Computed values

Crystal, Symmetry, System, Method, Remark, Surface energy [J/m²]
(10-10)-oriented Mg3Y3Au2Cu surface, P-62m, 19.6 Å film, PET-OMAD-S (machine-learned potential), -, 1.17
(10-10)-oriented Zr6Al2P surface, P-62m, 19.5 Å film, MACE-MPA-0 (machine-learned potential), -, 1.70
CoNiCuAl2, P3m1, "(11-20) surface, 3.9 Å film", EAM (force field), -, 1.23
(110)-oriented TiCoNiZn surface, F-43m, 6.1 Å film, LDA, doubtful: it includes the strain energy of another functional's geometry, 2.29
(100)-oriented CdSbSe2I surface, C2/m, 13.5 Å film, HSE06, -, 0.14
(11-20)-oriented Co3Cu surface, R-3m, 3.7 Å film, HSE06, doubtful: it includes the strain energy of another functional's geometry, 1.85
(010)-oriented Cd3S2Te surface, Imm2, 19.3 Å film, Stillinger-Weber (force field), -, 0.85
(10-10)-oriented Mn2Fe3Al4 surface, P-3m1, 14.1 Å film, PBEsol, -, 2.43
(010)-oriented BeZnTe2 surface, Cm, 10.3 Å film, PBEsol, -, 0.40
CsRbH2Cl4, I422, "(100) surface, 7.2 Å film", PBEsol, -, 0.10
(11-20)-oriented FrKCl2 surface, R-3m, 11.7 Å film, PET-MAD-S 1.6+D3(BJ) (machine-learned potential), -, 0.27
FrCuO2, Cmcm, "(100) surface, 5.5 Å film", PBEsol, -, 0.13